{"compound": "cubic In2O3", "system": "germanium–fluorine defect pair (Ge_{In}–F_{i}), charge +1, spin 1/2, on the In site with 6 O at a mean 2.18 Å, about C1 symmetry, nucleus: O with 1 Ge at 2.00 Å and 3 In at 2.21 to 2.28 Å, 2.38 Å from the atom with the most spin", "method": "HSE06", "remark": "a lower, rearranged state exists", "site-projected net spin of p character (PAW sphere) [electrons]": 0.119}
{"compound": "hydroxylated α-cristobalite SiO2(101) (single silanols, 4.9 OH/nm²)", "system": "C atom (in C6H20HfN3O3Zr; bonded to 3 H and N; one of 6 alike) of the adsorbed product of the step Hf-O-H* + Zr(NMe2)4 → Hf-O-Zr(NMe2)3* + HNMe2 (earlier: HfCl4 binds at O-H and loses Cl as HCl, then H2O replaces the grafted group's Cl with OH, releasing HCl (three times)), surface coverage 0.61 nm⁻²", "method": "r²SCAN on r²SCAN+rVV10 geometries", "remark": "the product may have lower forms", "ground-state Bader charge of C [e]": 0.36, "Q_Bader of C (final state, incl. core-hole charge) [e]": -0.74, "number of electrons gained by the adsorbate on core-hole formation from Bader analysis, which overestimates the charge transfer": 0.08, "spread of the C 1s initial-state shifts across like atoms (highest minus lowest) [eV]": 0.44}
{"compound": "InGaZnO4", "space_group": "P2/m", "system": "aluminum–hydrogen defect pair (Al_{Ga}–H_{i}), Ga and Zn ordered in rows, charge +1, C1 but nearly Cs symmetry, local vibrational mode: the 3rd highest of 4", "method": "HSE06 at r²SCAN's lattice", "remark": "its lab check passed, but had no case like this; may lie within the host's longitudinal optical band", "harmonic frequency ω [cm-1]": 733}
{"compound": "gaseous WMe5⁻", "system": "triplet, anion of: pentamethyltungsten", "method": "ωB97X-D3(BJ)", "energy of zero-point vibrations [eV]": 4.694}
{"compound": "a shorted capacitor of polar (Pca21) Hf0.5Zr0.5O2 (111) between Rh(111) electrodes", "system": "6 cation planes thick, ordered alloy, fcc Rh strained to fit the film, abrupt single-domain model, polarization counted from cubic fluorite, polarized from bottom to top, with one O vacancy just under cation plane 2 from the bottom (by its place in the cubic fluorite), on a site that is threefold in the bulk, one per 45 Å², neutral cell, planes counted from the interface that the polarization points away from", "method": "r²SCAN+rVV10", "remark": "not checked against measurements; the defect is spread over several sites", "mean net Bader charge on the cations of cation layer 1 [e]": 2.56, "mean net Bader charge on the cations of cation layer 2 [e]": 2.67, "mean net Bader charge on the cations of cation layer 3 [e]": 2.67, "mean net Bader charge on the cations of cation layer 4 [e]": 2.67, "mean net Bader charge on the cations of cation layer 5 [e]": 2.67, "mean net Bader charge on the cations of cation layer 6 [e]": 2.54}
{"compound": "bare Rh(111) surface", "system": "surface Rh atom (bonded to 9 Rh, and to O of the adsorbate; 0.1 Å above the adsorbate-free surface's top heavy atom; one of 2 alike) beside intact adsorbed RuO4, surface coverage 1.01 nm⁻²", "method": "RPBE ΔSCF on r²SCAN+rVV10 geometries", "remark": "its lab check passed, but had no case like this; partly dissociated, with a bond stretched by over 18%; at best metastable, as a reacted form is lower", "Rh 3d5/2 binding energy (referenced to the Fermi level, calibrated to one measured line) [eV]": 307.18, "rhodium 3d5/2 core-electron binding energy shift (ΔCEBE) from the same level in the substrate [eV]": -0.04}
{"compound": "amorphous Al2O3 with 7.2 OH/nm²", "system": "MoCl5 adsorbed on a full inhibitor layer of butylsilane (bound by SiH3(nBu) + H* → SiC4H11* + H2; 2.7 per nm²), slab cell with a surface area of 1.11 nm²", "method": "optB88-vdW//r²SCAN+rVV10", "remark": "not checked against measurements; one patch of a glass that a learned potential made; the slab has a lower form", "ΔE_ads for the molecularly adsorbed state (negative = stable) [eV]": -1.15}
{"compound": "YAl3N4", "space_group": "Cm", "system": "iron-for-aluminum substitution (Fe_{Al}), ordered compound, not a random alloy, Wyckoff site 2a, 4 × N at d_avg = 1.96 Å", "method": "r²SCAN with HSE06 band edges", "remark": "a charge may not be stable; the carriers may be the host's own; this method missed its lab check", "highest stable charge q [e]": 3}